Calculations on CaAl2TiO6 (space group R3) with MACE-MPA-0 (machine-learned potential) yield a C44 of 72.90 GPa, an isotropic Poisson ratio (VRH) of 0.287, a longitudinal sound velocity vl (polycrystalline) of 8.604 km s⁻¹, a polycrystalline shear wave velocity of 4.706 km s⁻¹ and a Debye temperature from elastic wave velocities of 721.3 K.